Relaxed structures from a DFT study of Ru on Mo's site in free-standing monolayer 2H-MoTe2

They can include metastable forms and reference structures, such as a clean host or a free molecule. Learned potentials proposed many of the starting structures, and made any amorphous part.

A slab (Mo35RuTe72, charge -2), relaxed in r2SCAN+rVV10:
108
Lattice="21.2375 0 0 -10.6187 18.3922 0 0 0 20" pbc="T T F"
Te -1.758 5.168 8.14
Te -7.022 14.286 8.139
Te 8.728 17.301 8.131
Te 3.54 2.044 8.195
Te 7.074 2.026 8.224
Te 10.619 2.042 8.21
Te 14.163 2.041 8.198
Te 17.727 2.023 8.241
Te 1.759 5.141 8.164
Te 5.291 5.113 8.224
Te 8.843 5.106 8.206
Te 12.395 5.108 8.215
Te 15.953 5.107 8.228
Te -3.536 8.191 8.205
Te 0.004 8.184 8.226
Te 3.537 8.183 8.196
Te 7.078 8.175 8.21
Te 10.622 8.18 8.215
Te 14.163 8.177 8.201
Te -5.293 11.235 8.205
Te -1.763 11.244 8.193
Te 1.762 11.241 8.201
Te 5.297 11.231 8.212
Te 8.849 11.245 8.198
Te 12.399 11.263 8.228
Te -3.529 14.304 8.226
Te -0.002 14.298 8.202
Te 3.511 14.288 8.194
Te 7.033 14.277 8.205
Te 10.615 14.341 8.241
Te -5.287 17.345 8.165
Te 5.262 17.344 8.206
Te -1.764 17.364 8.196
Te 1.756 17.364 8.212
Te -0.007 1.948 8.38
Te -8.936 17.412 8.38
Mo 3.684 0.019 10
Mo 14.137 0.004 10
Mo 15.918 3.045 10
Mo 5.301 3.06 10
Mo 8.854 3.065 10
Mo 12.398 3.056 10
Mo -1.81 3.248 10
Mo 1.858 3.181 10
Mo -0.006 6.121 10
Mo 7.081 6.135 10
Mo 10.613 6.127 10
Mo 14.167 6.144 10
Mo -3.491 6.159 10
Mo 3.499 6.163 10
Mo -5.31 9.196 10
Mo -1.775 9.223 10
Mo 1.787 9.213 10
Mo 5.299 9.19 10
Mo 8.845 9.209 10
Mo 12.404 9.197 10
Mo -3.519 12.244 10
Mo 7.072 12.241 10
Mo -7.03 12.289 10
Mo -0.006 12.258 10
Mo 3.519 12.261 10
Mo 10.596 12.263 10
Mo -8.71 15.2 10
Mo -5.321 15.326 10
Mo -1.747 15.333 10
Mo 1.76 15.31 10
Mo 5.255 15.296 10
Mo 8.756 15.346 10
Ru 10.284 18.199 10
Mo -3.532 18.341 10
Mo 7.049 18.304 10
Mo -0.011 18.386 10
Te -0.007 1.947 11.62
Te -8.936 17.412 11.62
Te 3.54 2.044 11.805
Te 7.074 2.026 11.776
Te 10.619 2.042 11.79
Te 14.163 2.041 11.802
Te 17.727 2.023 11.759
Te 1.759 5.14 11.836
Te 5.291 5.113 11.776
Te 8.843 5.106 11.794
Te 12.395 5.108 11.785
Te 15.953 5.107 11.772
Te -3.536 8.191 11.795
Te 0.004 8.184 11.775
Te 3.537 8.183 11.804
Te 7.078 8.175 11.79
Te 10.621 8.18 11.785
Te 14.163 8.177 11.799
Te -5.293 11.235 11.795
Te -1.763 11.244 11.807
Te 1.762 11.242 11.799
Te 5.297 11.231 11.788
Te 8.849 11.245 11.802
Te 12.399 11.263 11.772
Te -3.529 14.304 11.775
Te -0.002 14.298 11.799
Te 3.511 14.288 11.806
Te 7.033 14.277 11.795
Te 10.615 14.341 11.759
Te -5.288 17.345 11.836
Te 5.262 17.344 11.794
Te -1.763 17.364 11.804
Te 1.756 17.363 11.789
Te -1.758 5.168 11.861
Te -7.022 14.286 11.861
Te 8.728 17.301 11.869
